DFT results

We ran PBEsol+SOC on tetragonal DyCuAs<sub>2</sub> (P4/nmm) (remark: doubtful) and found that its DOS near E<sub>F</sub> (about ±0.2 eV) is 1.740 states/eV per atom. When the (010) orthorhombic ReFeP surface (Pnma) (5.6 Å thick film) is calculated with DFT-PBEsol, the average nearest-neighbor distance ⟨d<sub>NN</sub>⟩ is 2.247 Å, the separation of the film's two opposite outermost atomic planes is 3.958 Å and the shortest interatomic distance d<sub>min</sub> is 2.183 Å. When orthorhombic CaNb<sub>3</sub>O<sub>6</sub> (Immm) is calculated with r2SCAN+D3(BJ)-ATM, the DOS near E<sub>F</sub> (about ±0.4 eV) is 0.332 states/eV per atom. When a (110) film of Ru4CuAl5 (about 9 Å thick ({310} on the underlying cubic axes), with Ir for the outermost Ru) is calculated with DFT-r2SCAN, the DOS near E<sub>F</sub> (about ±0.2 eV) is 0.490 states/eV per atom. When a substitutional Co impurity at the Ta site in monoclinic Zn<sub>3</sub>Ta<sub>2</sub>O<sub>8</sub> (C2/c) (sublattice concentration 1/4) is calculated with DFT-r2SCAN, the cell spin magnetic moment is 2 μB and the max. atomic spin moment m<sub>s</sub> is 1.222 μB. We ran PBEsol+SOC on a (110) film of CeAl (about 9 Å thick, with La for the outermost Ce) and found that its net spin moment is 0.24 μB/atom. When the (100) tetragonal Y<sub>3</sub>Ge<sub>2</sub> surface (P4/mbm) (11.3 Å thick film) is calculated with HISS, the calculated band gap is 0.00 eV. We ran r2SCAN+D3(BJ) on a neutral Sb-site vacancy (4-fold site) in orthorhombic K<sub>2</sub>NaInSb<sub>2</sub> (Cmce) (supercell size: 24 atoms) and found that its cell spin magnetic moment is 1 μB and its max. atomic spin moment m<sub>s</sub> is 0.114 μB.